Calculated properties

According to DFT-r2SCAN, CuZn(SO4)2 [P21/c] has a stiffness matrix element C44 of 44.6 GPa, a stiffness matrix element C55 of 37.5 GPa, a stiffness matrix element C66 of 46.0 GPa, a stiffness matrix element C15 of -17.0 GPa, a stiffness matrix element C25 of -4.9 GPa and a stiffness matrix element C35 of -17.9 GPa.
According to DFT-r2SCAN, La3Rh9GeB2 [P-3m1] has a calculated E_gap of 0.00 eV.
At the DFT-r2SCAN level, Ti₈Ga₄CN₃ [P3̄m1, no. 164] shows an interband ε2 averaged over 800–2500 nm of 30.
At the DFT-r2SCAN level, Pd6CuZn2 [P42/mnm] shows an interband ε2 at 0.5 eV of 70, an interband ε2 at 0.75 eV of 85, an interband ε2 at 1 eV of 49, an interband ε2 at 1.25 eV of 34, an interband ε2 at 1.5 eV of 26 and an interband ε2 at 2 eV of 18.